Within r²SCAN, Cd5S2SeTe2 in #160 is found to have a volume of 29.8 A^3/atom.